tetragonal LiCuMg3Se4 (lithium copper magnesium selenide) (space group P-42m, tetragonal), no spin
functional: DFT-r2SCAN
E_form: -1.2 eV atom⁻¹